Calculated properties

formula	symmetry	case	method	remark	result
the reaction SiH3CH3* → SiH2CH3* + H* on Si-terminated MnP-type RhSi(011) (axes b < a < c) precovered with 4.4 PF3 per nm²	-	1.58 nm² cell	harmonic transition-state theory on rev-vdW-DF2	this method missed its lab check on clean surfaces' barriers; any barrier to entering the layer is left out	log10 of the unblocked reaction probability per gas-surface encounter at 300 °C (no blocking by the layer) -2.8
amorphous In2O3	-	reaction In-O + HCl → In-Cl + H-O of one molecule with one In-O bond, at one 2.02 Å bond picked for a low product, with the attacked In bonded to 5 O, and the leaving O to 3 In at angles of 91° and 119° to the bond, before the molecule comes	r2SCAN+rVV10	a learned potential made the glass	net Bader charge of the indium atom under attack 1.89 e; q_Bader(leaving O) -1.24 e
clean (110) surface of tungsten	-	C atom (in C8H21N2Si; bonded to 2 H, N and C; C-N 1.49 Å, C-C 1.51 Å) of reacted SiH2(NEt2)2 (split into C8H21N2Si (on W) and H (on W)), coverage 0.67 × 10¹⁴ cm⁻²	r2SCAN ΔSCF on r2SCAN+rVV10 geometries	not checked against measurements; other products may be lower	core-level C 1s binding-energy shift (relative to C bonded to 2 H, N and C in gaseous SiH2(NEt2)2, after adding the adsorbate-free surface's work function) -0.34 eV; initial-state part of the C 1s shift (relative to C bonded to 2 H, N and C in gaseous SiH2(NEt2)2, after adding the adsorbate-free surface's work function) 1.77 eV; final-state (screening) part of the C 1s shift (relative to C bonded to 2 H, N and C in gaseous SiH2(NEt2)2, after adding the adsorbate-free surface's work function) -2.11 eV
amorphous SiO2 with 4.1 OH per nm²	-	band of the Si-O stretch of OH bonded to Si (mixed with the motion of the slab's own bonds; one mode per cell) at the reacting site after the step O-H* + (O)2Hf(C5H5)(NMe2)* → (O)3Hf(C5H5)* + HNMe2 (earlier: HfCp(NMe2)3 binds at O-H and loses NMe2 as HNMe2, then the grafted group loses NMe2 as HNMe2 to another O-H), 1.5 nm² cell	rev-vdW-DF2	such values missed their lab check in r2SCAN+rVV10; one small patch, and a learned potential made the glass; the product may have lower forms	harmonic frequency 953 1/cm
monoclinic HfO2(001) film with TaN(001) top and bottom electrodes	-	N atom (bonded to 1 Hf at 2.15 Å and 4 Ta at 2.26 to 2.32 Å; 2.7 Å from the defect's centre; 1.0 Å outside the electrode's outer plane) at interstitial H (1.8 Å into the monoclinic HfO2(001) from the electrode's outer plane) in a stack	r2SCAN ΔSCF	atoms' shifts narrowly missed their lab check; one small model of the interface; the stack has a lower, rebuilt form	N 1s core-level shift relative to the same atom in the defect-free structure -0.73 eV
monoclinic ZrO2	P21/c	Ca-Cl pair (Ca_Zr–Cl_O), charge -2, spin 1/2, on the O site with 3 Zr at a mean 2.09 Å, about C1 symmetry, nucleus: Zr with 6 O at 2.05 to 2.29 Å and 1 Cl at 2.47 Å, with the most spin	r2SCAN on HSE06 geometries	not checked against measurements	⁹¹Zr quadrupole coupling constant C_Q 29.3 MHz
otherwise bare Si(001) 2×1 surface whose outermost layer is Ge	-	reaction SiHCl* → SiCl* + H* (decomposition of an adsorbed fragment; the group's H moves to a surface Ge atom that is two bonds from its site) bridging the two atoms of one dimer (Ge and Ge), 2.36 nm² supercell	r2SCAN+rVV10	-	ZPVE correction to the barrier -0.10 eV; zero-point correction to the reaction energy -0.02 eV
inward diffusion of N at the Si-terminated hexagonal MoSi2(10-11) surface	-	most weakly bound atom of a 9.8 atoms/nm² N adlayer (7 per cell), the rest remaining adsorbed, from its most stable subsurface site within 2.15 Å of the surface to its most stable site at a depth of 2.15–4.3 Å	r2SCAN+rVV10 on rescaled rev-vdW-DF2 geometries	not checked against measurements; the layer reconstructs the surface, and other reconstructions may be lower; a whole plane shifted sideways, so it may depend on the slab's size	effective barrier for the overall process, ZPE not included 2.82 eV
monoclinic HfO2	P21/c	Nb on Hf's site next to interstitial O, charge 0, spin 1/2, about C1 symmetry, nucleus: O with 2 O at 2.03 to 2.28 Å and 3 Hf at 2.11 to 2.35 Å, part of the defect and with the most spin	HSE06	this charge is never the stable one	smallest-magnitude principal value of the ¹⁷O hyperfine tensor 38.1 MHz; intermediate-magnitude principal value of the ¹⁷O hyperfine tensor 38.8 MHz; ¹⁷O A-tensor eigenvalue of largest magnitude -250 MHz; core-polarization contribution to the ¹⁷O isotropic hyperfine coupling constant 84.0 MHz
the reaction Nb(CH3)3Cl2* → Nb(CH3)3Cl* + Cl* on Si-terminated NbSi2(10-12) precovered with 9.8 H per nm²	-	1.53 nm² cell	r2SCAN+rVV10//rev-vdW-DF2	the same calculation in rev-vdW-DF2 missed its lab check on clean surfaces' barriers; the saddle has no imaginary mode on a rigid slab; the surface itself rearranges; the layer rearranges into a higher form than its reference, and a lower one may exist	TS energy vs. gas-phase reactant -0.29 eV; transition-state energy relative to that on the clean surface, both referenced to the gas phase 1.12 eV
rhombohedral YOF	R-3m	substitutional Er impurity at the Y site, atoms exchanged with reservoirs of the pure elements	rev-vdW-DF2 with HSE06 band edges	the guest's 4f shell is frozen; not checked against measurements	ΔH_f (E_F = E_VBM + E_g/2) 0.22 eV; most stable charge state with the Fermi level at midgap 0.00 e
solid Fe(C8H7)(C5H5) (C8H7 has SMILES CC#Cc1ccc[cH-]1)	-	molecular solid crystallizing in P-1, primitive cell containing 4 formula units	rev-vdW-DF2	this method missed its lab check on differences between like compounds; probably too high, as the crystal has no thermal expansion or disorder	molar sublimation entropy Δ_subS_m(298 K, 1 bar) 210 J/(mol K)
reaction (Cp)* → CHCHCHCHCH* on Al-terminated Ni2Al3(10-11)	-	-	harmonic transition-state theory on RPBE//rev-vdW-DF2	-	log10(k_1/s⁻¹), forward step, T = 200 °C -4.0; log10(k_1/s⁻¹), forward step, T = 300 °C -1.0; log10(k_1/s⁻¹), forward step, T = 400 °C 1.2; log10 k_b(300 °C) in s⁻¹, backward reaction 1.5
TaN(100) (cubic, clean, distorted)	-	C atom (bonded to 2 H and C, and to Ta of the surface; one of 2 alike) of intact adsorbed C2H4, coverage 0.65 × 10¹⁴ cm⁻²	r2SCAN+rVV10	the thin slab distorts; the surface is metastable, as it has a lower form	carbon–hydrogen bond length 1.10 Å; C-C bond distance 1.55 Å; interatomic distance of the C-Ta bond (adsorbate to substrate) 2.21 Å; height z (z = 0 at the top heavy atom of the adsorbate-free surface) 1.6 Å
H-passivated Si(110) (initially one H per top-layer Si) with HF added at a coverage of 3.2 nm⁻²	-	recoil ejection of SiH2F from the surface, SiH2F group with 1 Si–Si back-bond and its Si at 0.95 Å below the outermost atom, launched as a whole with 5.3 eV along the outward normal, 1.25 nm² surface cell, T = 0 K, single trajectory	r2SCAN molecular dynamics	-	potential energy change at 148.3 fs 3.76 eV
gas-phase dissociative ionization e⁻ + YCl3(NMe3) → YCl3 + NMe3⁺ + 2 e⁻	-	-	B2GP-PLYP-D3(BJ)//ωB97X-D3(BJ)	not checked against measurements	reaction threshold energy from thermochemistry at 0 K 9.57 eV
amorphous gallium zinc oxide with an atomic Ga:Zn ratio of 2:1	-	O atom (neighbours Ga at 1.81 Å (which has 4 O), Ga at 1.86 Å (5 O), Zn at 2.00 Å (4 O)), quenched sample no. 1, free of defects, convolved with a 1 eV broadening function, energies calibrated on the observed peak of ZnO	r2SCAN with a full core hole	not checked against measurements; a learned potential made the glass	O K-edge XAS peak cross-section (1st of 3 peaks) 1.18 Mb; peak absorption cross section at the oxygen K edge (2nd peak out of 3) 0.58 Mb; absolute height of the 3rd of 3 oxygen K-edge absorption peaks 0.55 Mb
amorphous In-Zn oxide (In:Zn = 1:1)	-	13 O atoms (those within 4 Å of the defect) at an O vacancy holding one H (charge +1; as H on metal; the missing O was bonded to 3 In; nearest metals In at 1.9 Å, In at 2.3 Å, In at 2.6 Å, Zn at 3.3 Å and Zn at 3.3 Å)	r2SCAN	not checked against measurements; a learned potential made the glass; includes a lasting rearrangement of the glass; without the cell's charged background, about 0.2 eV higher per unit of positive charge	average defect-induced change in the initial-state O 1s binding energy of the same atoms -0.03 eV
the reaction SiH4* → SiH3* + H* on Ni/Si-terminated NiSi(111) precovered with 1.9 dmap per nm²	-	1.54 nm² cell, dmap: 1-dimethylamino-2-propoxide	rev-vdW-DF2	the layer has a lower arrangement that the search missed	breaking Si-H bond distance at the TS 1.58 Å; modulus of the imaginary harmonic frequency of the transition structure on a rigid slab 44 1/cm; Q_ads^TS (Bader, net) -0.06 e; zero-point energy correction to the forward activation energy 0.04 eV
amorphous As2Se3	-	reaction Se-Se + H2O → Se-OH + H-Se of one molecule with one Se-Se bond, at one 2.31 Å bond picked as typical, with the attacked Se bonded to 1 Se and 1 As, and the leaving Se to 1 Se and 1 As at an angle of 103° to the bond, before the molecule comes	r2SCAN+rVV10	a learned potential made the glass	net Bader charge of the selenium atom under attack -0.18 e; q_Bader(leaving Se) -0.14 e
CH3-precovered (7.4 nm⁻²), Si-terminated Mo3Si(110) with adsorbed MoI4	-	surface cell area 1.35 nm²	rev-vdW-DF2	this method missed its lab check on clean surfaces; the layer has a lower arrangement that the search missed	adsorbate binding energy (negative = attractive) -0.52 eV
gaseous SnMe3(CH2tBu)	-	name: trimethyl(neopentyl)tin	G0W0@ωB97X-D3(BJ)//ωB97X-D3(BJ)	not checked against measurements	IE of occupied level 8, numbered from the top with degenerate levels merged 14.2 eV; IE of occupied level 9, numbered from the top with degenerate levels merged 14.6 eV; IE of occupied level 10, numbered from the top with degenerate levels merged 15.3 eV; IE of occupied level 11, numbered from the top with degenerate levels merged 15.4 eV; IE of occupied level 12, numbered from the top with degenerate levels merged 17.8 eV; IE of occupied level 13, numbered from the top with degenerate levels merged 21.6 eV
hexagonal La2O3	P-3m1	substitutional C impurity at the O site, total spin moment of 1 μB in the +5 charge state and 0 μB in the +4 charge state, with a metastable structure in the +4 charge state	HISS	one charge is never the lowest (negative U); an unsure charge correction; this method missed its lab check	trap level E_t − E_v (+5/+4) 3.02 eV; trap depth E_c − E_t (+5/+4) 2.87 eV
non-crystalline InGaZnO4	-	O atom (neighbours Ga at 1.86 Å (which has 5 O), Ga at 1.89 Å (5 O), In at 2.16 Å (5 O)), quenched sample no. 6, free of defects, convolved with a 1 eV broadening function, energies calibrated on the observed peak of ZnO	r2SCAN with a full core hole	such values missed their lab check; a learned potential made the glass	O K-edge XANES onset energy at σ = 0.25 Mb 532.03 eV; center of gravity of the O K-edge absorption from 528 to 548 eV 538.92 eV; position of the 1st of 3 absorption peaks at the O K edge 533.4 eV; energy of the 2nd of 3 peaks in the O K-edge XANES 539.0 eV; E_peak (O K-edge absorption, peak 3 of 3) 540.9 eV
amorphous oxide with a metal composition of In:Ga:Zn = 2:1:2	-	O atom (bonded to 1 In, 1 Ga and 1 Zn; 3.73 Å from the defect) at an O vacancy holding one H (charge -1; as H on metal; the missing O was bonded to 2 In and 2 Zn; nearest metals In at 2.0 Å, Zn at 2.0 Å, In at 2.1 Å, Zn at 2.3 Å and Ga at 3.4 Å)	HSE06 on r2SCAN geometries	such values missed their lab check; a learned potential made the glass; it may ionize in a larger cell; metals trap two of the electrons, and in HSE06 such forms are almost never as stable as charge +1	electric quadrupole coupling constant C_Q of the O-17 nucleus 3.90 MHz
amorphous indium zinc oxide with an atomic In:Zn ratio of 1:2	-	O atom (bonded to 4 Zn; 3.06 Å from the defect) at an O vacancy holding two H (charge 0; as two H on metals; the missing O was bonded to 1 In and 3 Zn; nearest metals Zn at 1.9 Å, Zn at 2.0 Å, In at 2.1 Å, Zn at 2.7 Å and Zn at 2.9 Å)	HSE06 on r2SCAN geometries	such values missed their lab check; a learned potential made the glass	electric quadrupole coupling constant C_Q of the O-17 nucleus -2.81 MHz
GaP	-	V_Ga-mediated Sc_Ga diffusion, path: the lowest for long-range travel, charge -3	r2SCAN	a rival form or path lies close; not checked against measurements	minimum eigenvalue of ΔP_ij = P_ij(saddle) − ⟨P_ij(ground state)⟩, averaged over orientations, P being the elastic dipole tensor (positive for expansion) -6.4 eV; second-largest eigenvalue of the migration dipole tensor P_sad − ⟨P_gs⟩, ground state averaged over its orientations, positive sign for dilation 0.3 eV; largest eigenvalue of ΔP_ij = P_ij(saddle) − ⟨P_ij(ground state)⟩ averaged over orientations (positive for lattice expansion) 4.1 eV
CH3O on CO/Rh(211) at a precoverage of 9.4 CO/nm²	-	surface cell area 1.07 nm²	r2SCAN+rVV10//rev-vdW-DF2	the same calculation in rev-vdW-DF2 missed its lab check on clean surfaces; the slab's lower magnetic state isn't used	energy of formation from CH4(g), H2O(g) and H2(g) 0.95 eV; E_ads − E_ads(clean surface), positive if weaker 0.57 eV
beta-Ga2O3	C2/m	vacancy-H pair (V_Ga–H_i), on Ga bonded to 4 O at 1.84 Å on average, magnetization 2 μB per cell at charge 0 and 1 μB per cell at charge -1, not the lowest-energy form at charge 0	DD-r2SCAN	one charge is never the lowest (negative U); the spin is unsure; such values missed their lab check	emission linewidth at 0 K for electron capture by the 0 charge state 0.66 eV
4H-SiC	P63mc	O-Sc pair (O_C–Sc_Si), at the h site of C and the k site of Si, spin moment 1 μB in charge state 0 and 0 μB in charge state -1	HSE06 + one-dimensional multiphonon theory	such values missed their lab check badly, and real capture can be far faster	direct non-radiative multiphonon capture cross-section for electrons at 300 K, defect initially in charge state 0 9.9e-15 cm²; direct non-radiative multiphonon capture cross-section for electrons at 150 K, defect initially in charge state 0 1.6e-14 cm²; direct non-radiative multiphonon capture cross-section for electrons at 450 K, defect initially in charge state 0 7.1e-15 cm²; nonradiative electron capture coefficient at 300 K, direct multiphonon emission, for a center initially in charge state 0 1.9e-07 cm³/s; E_σ for electron capture near 300 K, initial charge state q = 0 -0.02 eV
amorphous indium gallium oxide with an atomic In:Ga ratio of 2:1	-	In atom (with a share of the trapped electrons; neighbours O at 2.09, 2.15, 2.21 and 2.22 Å; nearest metal Ga at 2.62 Å; 3.38 Å from the defect) at an O vacancy holding one H (charge -1; as H on metal; the missing O was bonded to 2 In and 1 Ga; nearest metals In at 1.9 Å, In at 2.0 Å, Ga at 2.8 Å, In at 3.4 Å and In at 3.4 Å)	r2SCAN ΔSCF	not checked against measurements; a learned potential made the glass; it may ionize in a larger cell; metals trap two of the electrons, and in HSE06 such forms are almost never as stable as charge +1; includes a lasting rearrangement of the glass; without the cell's charged background, about 0.2 eV higher per unit of positive charge	ΔE_B(In 3d) with respect to the pristine-film In average -0.70 eV
Be-doped rock-salt CaO (4 Be replacing Ca in 16 formula units)	-	stress-free P1 structure, one SQS configuration, axes of the pseudocubic cell with a ≤ b ≤ c	PBEsol on r2SCAN+rVV10 geometries	this method missed its lab check	ε_∞,aa 3.51; high-frequency dielectric constant along b 3.54; optical dielectric constant along the c axis 3.51